{"formula": "Ge₄SiS₆", "sg": "No. 9", "case": "hole transport", "xc": "r²SCAN+SOC", "thermopower at 900 K for a doping level of 1e+18 cm⁻³ [μV/K]": 718, "thermopower at 900 K for a doping level of 1e+19 cm⁻³ [μV/K]": 520, "thermopower at 900 K for a doping level of 1e+20 cm⁻³ [μV/K]": 322, "thermopower at 900 K for a doping level of 1e+21 cm⁻³ [μV/K]": 134}
{"formula": "W₂SeS₃", "sg": "No. 187", "xc": "r²SCAN+rVV10", "vibrational Helmholtz energy A_vib at 50 K [meV per atom]": 48, "vibrational Helmholtz energy A_vib at 100 K [meV per atom]": 46, "vibrational Helmholtz energy A_vib at 200 K [meV per atom]": 34, "vibrational Helmholtz energy A_vib at 298 K [meV per atom]": 13, "vibrational Helmholtz energy A_vib at 600 K [meV per atom]": -90, "vibrational Helmholtz energy A_vib at 1000 K [meV per atom]": -286}
{"formula": "InLaBa₃O₆", "sg": "No. 167", "case": "at 600 K", "xc": "r2SCAN", "a-axis lattice thermal conductivity [W/mK]": 1.5, "phonon thermal conductivity along b [W/mK]": 1.5, "lattice thermal conductivity along [001] [W/mK]": 2.6}
{"formula": "FeV2O6", "sg": "C2/m", "case": "at 600 K", "xc": "r²SCAN+U", "cubic anharmonicity of the forces at classical thermal amplitudes as a percentage of the harmonic term": 22, "percent 4-phonon contribution to τ⁻¹ of heat-carrying phonons": 16, "100 × κ_C/(κ_P + κ_C)": 25}
{"formula": "Y2Cu2O2SeS", "sg": "P4mm", "case": "holes", "xc": "r²SCAN+SOC", "maximum power factor divided by relaxation time at room temperature [×10¹⁰ W/(m K² s)]": 14, "maximum power factor divided by relaxation time at 600 K [×10¹⁰ W/(m K² s)]": 30, "maximum power factor divided by relaxation time at 900 K [×10¹⁰ W/(m K² s)]": 42}
{"formula": "beta-gallium telluride", "case": "at 300 K", "xc": "r²SCAN+rVV10", "median speed of the phonons responsible for heat conduction along the easiest heat-flow direction [km/s]": 1.5, "median τ_ph (heat carriers, highest-κ direction) [ps]": 53}
{"formula": "BiRhHf", "sg": "No. 216", "case": "hole transport", "xc": "HSE06+SOC", "maximum power factor divided by relaxation time at room temperature [×10¹⁰ W/(m K² s)]": 7.7, "maximum power factor divided by relaxation time at 600 K [×10¹⁰ W/(m K² s)]": 22, "maximum power factor divided by relaxation time at 900 K [×10¹⁰ W/(m K² s)]": 45}
{"formula": "ZnCd₇Te₈", "sg": "No. 216", "xc": "r2SCAN", "Fröhlich polaron binding energy E_p (hole) [meV]": 15, "Fröhlich binding energy for electrons [meV]": 6}
{"formula": "BiDyBa₂O₆", "sg": "No. 225", "case": "hole transport", "xc": "HSE06", "thermopower at 600 K for a doping level of 1e+18 cm⁻³ [μV/K]": 852, "thermopower at 600 K for a doping level of 1e+19 cm⁻³ [μV/K]": 654, "thermopower at 600 K for a doping level of 1e+20 cm⁻³ [μV/K]": 456, "thermopower at 600 K for a doping level of 1e+21 cm⁻³ [μV/K]": 259}
{"formula": "Hg2CdSe2S", "sg": "Cmc21", "xc": "r²SCAN+rVV10", "formation energy [eV per atom]": -0.39}
{"formula": "GaGeAsSe", "sg": "No. 156", "case": "at 600 K", "xc": "r²SCAN+rVV10", "wavenumber below which modes carry 50% of the heat in a polycrystal with 100 nm grains [cm⁻¹]": 65, "wavenumber below which modes carry 90% of the heat in a polycrystal with 100 nm grains [cm⁻¹]": 116}
{"formula": "PrSbO₄", "sg": "No. 14", "case": "at 300 K", "xc": "r2SCAN", "wavenumber below which modes carry 50% of the heat in a polycrystal with 100 nm grains [cm⁻¹]": 84, "wavenumber below which modes carry 90% of the heat in a polycrystal with 100 nm grains [cm⁻¹]": 299}
{"formula": "stannite-type copper zinc silicon selenide", "case": "at 600 K", "xc": "r2SCAN", "intragranular κ_lat along the a axis (grain size 100 nm) [W/mK]": 1.6, "lattice thermal conductivity along the b axis within a single 100 nm grain [W/mK]": 1.6, "grain-interior phonon thermal conductivity parallel to c at 100 nm grain size [W/mK]": 1.3}
{"formula": "ZnTa₂O₆ (zinc tantalate)", "sg": "No. 44", "xc": "r2SCAN", "barrier height for polarisation switching, upper bound [meV per atom]": 399, "upper limit on the depth of the polar energy well [meV per atom]": 45.5, "nonpolar reference energy per atom above the polar state [meV per atom]": 45.5}
{"formula": "SrZnV2O7", "sg": "P21/c", "case": "at 300 K", "xc": "r2SCAN", "50% thermal conductivity accumulation frequency [cm⁻¹]": 52, "90% thermal conductivity accumulation frequency [cm⁻¹]": 138}
{"formula": "SrTeSe₂", "sg": "No. 6", "case": "hole transport", "xc": "HSE06+SOC", "thermopower at 900 K for a doping level of 1e+18 cm⁻³ [μV/K]": 329, "thermopower at 900 K for a doping level of 1e+19 cm⁻³ [μV/K]": 423, "thermopower at 900 K for a doping level of 1e+20 cm⁻³ [μV/K]": 242, "thermopower at 900 K for a doping level of 1e+21 cm⁻³ [μV/K]": 97}
{"formula": "BaFe₂O₄ (barium monoferrite)", "sg": "No. 36", "xc": "r²SCAN+U", "single-axis rms displacement u_rms (Ba, 0 K) [Å]": 0.039, "single-axis rms displacement u_rms (Fe, 0 K) [Å]": 0.041, "single-axis rms displacement u_rms (O, 0 K) [Å]": 0.064}
{"formula": "Ge₃PO₄F₃", "sg": "No. 1", "xc": "r2SCAN", "remark": "signs depend on the cell's orientation", "ionic contribution to the clamped EO tensor element r13 [pm/V]": 3.61, "ionic contribution to the clamped EO tensor element r31 [pm/V]": 2.40, "ionic contribution to the clamped EO tensor element r62 [pm/V]": -2.41, "ionic contribution to the clamped EO tensor element r42 [pm/V]": 1.95, "ionic contribution to the clamped EO tensor element r11 [pm/V]": -2.44, "ionic contribution to the clamped EO tensor element r12 [pm/V]": 1.87}
{"formula": "Cr₂P₃O₁₁", "sg": "No. 15", "case": "at 600 K", "xc": "r²SCAN+U", "median phonon mean free path for heat conduction [nm]": 21, "thermal-conductivity-weighted median phonon group velocity [km/s]": 3.9, "median τ of heat-carrying phonons [ps]": 4.8}
{"formula": "InVO4", "sg": "Cmcm", "case": "electrons", "xc": "HSE06+SOC", "thermopower at room temperature for a doping level of 1e+18 cm⁻³ [μV/K]": -663, "thermopower at room temperature for a doping level of 1e+19 cm⁻³ [μV/K]": -465, "thermopower at room temperature for a doping level of 1e+20 cm⁻³ [μV/K]": -269, "thermopower at room temperature for a doping level of 1e+21 cm⁻³ [μV/K]": -98}
{"formula": "HfGe(BO3)2", "sg": "R-3", "xc": "r2SCAN", "formation energy [eV per atom]": -2.56}
{"formula": "Ga2Al2GeO8", "sg": "C2/m", "case": "at 600 K", "xc": "r2SCAN", "a-axis lattice thermal conductivity [W/mK]": 4.6, "phonon thermal conductivity along b [W/mK]": 12, "lattice thermal conductivity along [001] [W/mK]": 6.4}
{"formula": "CuIn4AlSe8", "sg": "P-42m", "case": "at 300 K", "xc": "r²SCAN+rVV10", "cubic anharmonicity of the forces at classical thermal amplitudes as a percentage of the harmonic term": 20, "percent 4-phonon contribution to τ⁻¹ of heat-carrying phonons": 19, "100 × κ_C/(κ_P + κ_C)": 4}
{"formula": "CuLaTe₂", "sg": "No. 14", "xc": "r²SCAN+rVV10", "rms displacement of La along the a axis at 298 K [Å]": 0.108, "rms displacement of La along the b axis at 298 K [Å]": 0.091, "root mean square atomic displacement (La, ∥ c, 298 K) [Å]": 0.100, "rms displacement of Cu along the a axis at 298 K [Å]": 0.128, "rms displacement of Cu along the b axis at 298 K [Å]": 0.141, "root mean square atomic displacement (Cu, ∥ c, 298 K) [Å]": 0.126}